First-principles data

A Ga atom (bonded to 4 O; 3.48 Å from the defect) at an O vacancy (charge +2; the missing O was bonded to 1 In, 1 Ga and 2 Zn; nearest metals Zn at 1.7 Å, Zn at 2.1 Å, Ga at 2.3 Å, In at 2.7 Å and Zn at 3.1 Å) in amorphous In-Ga-Zn oxide (In:Ga:Zn = 1:1:4) was studied in r2SCAN (remark: such values missed their lab check; a learned potential made the glass), where its gallium-71 quadrupolar coupling C_Q equals -8.5 MHz and its asymmetry η_Q of the quadrupole coupling tensor equals 0.88.
A Ga atom (bonded to 5 O at 1.90 to 2.00 Å) in amorphous InGaZnO_x (In/Ga/Zn molar ratio 4/1/1) (sample 3, generated by quenching, no defect introduced) was studied in LAK on r2SCAN geometries (remark: such values missed their lab check; a learned potential made the glass), where its gallium-71 quadrupolar coupling C_Q equals 11.3 MHz.
Within LAK on r2SCAN geometries, a Ga atom (bonded to 4 O; 3.60 Å from the defect) at interstitial H (charge -1; as a hydroxyl; nearest metals Ga at 2.4 Å, In at 2.6 Å, Zn at 2.9 Å, Ga at 3.1 Å and Ga at 3.3 Å) in amorphous InGaZnO_x (In/Ga/Zn molar ratio 1/1/2) (remark: such values missed their lab check; a learned potential made the glass; metals trap two of the electrons, and in HSE06 such forms are almost never as stable as charge +1; includes a lasting rearrangement of the glass; the sign means little, as η is near 1) is found to have a gallium-71 quadrupolar coupling C_Q of -19.4 MHz.
Within HSE06 on r2SCAN geometries, a Ga atom (bonded to 4 O; 3.77 Å from the defect) at an O vacancy holding one H (charge -1; as H on metal; the missing O was bonded to 1 In, 1 Ga and 2 Zn; nearest metals Zn at 1.9 Å, Zn at 2.1 Å, In at 2.7 Å, Ga at 2.7 Å and Zn at 3.1 Å) in amorphous InGaZnO4 (remark: such values missed their lab check; a learned potential made the glass; metals trap two of the electrons, and in HSE06 such forms are almost never as stable as charge +1) is found to have a gallium-71 quadrupolar coupling C_Q of 28.5 MHz.
Within r2SCAN, a Ga atom (bonded to 5 O; 3.65 Å from the defect) at interstitial H (charge +1; as a hydroxyl; nearest metals In at 2.6 Å, In at 2.7 Å, Ga at 2.8 Å, In at 2.8 Å and Ga at 2.9 Å) in a-InGaO (In:Ga = 1:1) (remark: such values missed their lab check; a learned potential made the glass) is found to have a gallium-71 quadrupolar coupling C_Q of -19.7 MHz and an asymmetry η_Q of the quadrupole coupling tensor of 0.64.
Within LAK on r2SCAN geometries, a Ga atom (bonded to 4 O at 1.82 to 1.92 Å) in amorphous InGaZnO_x (In/Ga/Zn molar ratio 2/1/2) (sample 1, generated by quenching, no defect introduced) (remark: such values missed their lab check; a learned potential made the glass) is found to have a gallium-71 quadrupolar coupling C_Q of 16.9 MHz.
A Ga atom (bonded to 5 O; 3.63 Å from the defect) at an O vacancy holding one H (charge -1; as H on metal; the missing O was bonded to 1 In, 1 Ga and 1 Zn; nearest metals Zn at 1.5 Å, Ga at 1.6 Å, In at 2.4 Å, Ga at 3.1 Å and Zn at 3.3 Å) in amorphous InGaZnO_x (In/Ga/Zn molar ratio 1/3/2) was studied in r2SCAN (remark: such values missed their lab check; a learned potential made the glass; the structure isn't a minimum in HSE06; metals trap two of the electrons, and in HSE06 such forms are almost never as stable as charge +1), where its gallium-71 quadrupolar coupling C_Q equals -23.3 MHz and its asymmetry η_Q of the quadrupole coupling tensor equals 0.60.
Within r2SCAN with semicore states, a Ga atom (bonded to 4 O at 1.84 to 1.85 Å) in amorphous InGaZnO_x (In/Ga/Zn molar ratio 5/1/3) (sample 1, generated by quenching, no defect introduced) (remark: such values missed their lab check; a learned potential made the glass) is found to have a gallium-71 quadrupolar coupling C_Q of 19.4 MHz.
A Ga atom (bonded to 5 O; 2.49 Å from the defect) at interstitial H (charge +1; as a hydroxyl; nearest metals Ga at 2.5 Å, Ga at 2.6 Å, In at 2.7 Å, Ga at 2.7 Å and In at 2.9 Å) in amorphous In-Ga oxide (In:Ga = 1:2) was studied in HSE06 on r2SCAN geometries (remark: such values missed their lab check; a learned potential made the glass; includes a lasting rearrangement of the glass), where its gallium-71 quadrupolar coupling C_Q equals 19.3 MHz.
A Ga atom (neighbours O at 1.83, 1.84 and 1.87 Å; H at 1.64 Å; nearest metal Ga at 3.18 Å; 1.64 Å from the defect) at an O vacancy holding one H (charge +1; as H on metal; the missing O was bonded to 2 In and 2 Ga; nearest metals Ga at 1.8 Å, Ga at 2.1 Å, In at 2.5 Å, In at 2.5 Å and Zn at 3.2 Å) in amorphous In-Ga-Zn oxide (In:Ga:Zn = 4:2:3) was studied in LAK on r2SCAN geometries (remark: such values missed their lab check; a learned potential made the glass), where its gallium-71 quadrupolar coupling C_Q equals 22.0 MHz and its asymmetry η_Q of the quadrupole coupling tensor equals 0.44.
Within r2SCAN, a Ga atom (bonded to 5 O; 2.27 Å from the defect) at interstitial H (charge -1; as H on metal; nearest metals In at 1.7 Å, Ga at 2.3 Å, In at 3.0 Å, Ga at 3.2 Å and Ga at 3.2 Å) in a-InGaO (In:Ga = 3:1) (remark: such values missed their lab check; a learned potential made the glass; the structure isn't a minimum in HSE06; usually not the lowest form at this charge; includes a lasting rearrangement of the glass) is found to have a gallium-71 quadrupolar coupling C_Q of -10.9 MHz and an asymmetry η_Q of the quadrupole coupling tensor of 0.58.
Within HSE06 on r2SCAN geometries, a Ga atom (bonded to 4 O at 1.82 to 1.94 Å) in amorphous Ga2O3 (sample 1, generated by quenching, no defect introduced) (remark: such values missed their lab check; a learned potential made the glass) is found to have a gallium-71 quadrupolar coupling C_Q of 16.6 MHz.
Within r2SCAN, a Ga atom (bonded to 4 O; 3.02 Å from the defect) at interstitial H (charge +1; as a hydroxyl; nearest metals Zn at 2.3 Å, Zn at 2.4 Å, Zn at 2.5 Å, Zn at 2.7 Å and Zn at 3.0 Å) in amorphous Ga-Zn oxide (Ga:Zn = 1:5) (remark: such values missed their lab check; a learned potential made the glass) is found to have a gallium-71 quadrupolar coupling C_Q of -20.4 MHz and an asymmetry η_Q of the quadrupole coupling tensor of 0.64.
A Ga atom (bonded to 4 O; 2.50 Å from the defect) at interstitial H (charge +1; as a hydroxyl; nearest metals Ga at 2.3 Å, Zn at 2.4 Å, Ga at 2.5 Å, Zn at 2.7 Å and Ga at 2.9 Å) in amorphous InGaZnO_x (In/Ga/Zn molar ratio 1/2/1) was studied in HSE06 on r2SCAN geometries (remark: such values missed their lab check; a learned potential made the glass; the sign means little, as η is near 1), where its gallium-71 quadrupolar coupling C_Q equals 7.6 MHz.
A Ga atom (bonded to 5 O; 3.64 Å from the defect) at an O vacancy holding one H (charge -1; as H on metal; the missing O was bonded to 3 Ga; nearest metals Ga at 1.8 Å, Ga at 2.2 Å, Ga at 2.4 Å, Ga at 2.8 Å and Zn at 3.2 Å) in amorphous In-Ga-Zn oxide (In:Ga:Zn = 1:4:1) was studied in LAK on r2SCAN geometries (remark: such values missed their lab check; a learned potential made the glass; it may ionize in a larger cell; metals trap two of the electrons, and in HSE06 such forms are almost never as stable as charge +1), where its gallium-71 quadrupolar coupling C_Q equals 7.0 MHz.
A Ga atom (bonded to 5 O; 3.78 Å from the defect) at an O vacancy (charge +2; the missing O was bonded to 1 Ga and 3 Zn; nearest metals Ga at 2.5 Å, Zn at 2.6 Å, Zn at 2.7 Å, Zn at 2.8 Å and Ga at 3.6 Å) in amorphous Ga-Zn oxide (Ga:Zn = 1:1) was studied in LAK on r2SCAN geometries (remark: such values missed their lab check; a learned potential made the glass; includes a lasting rearrangement of the glass), where its gallium-71 quadrupolar coupling C_Q equals 13.1 MHz.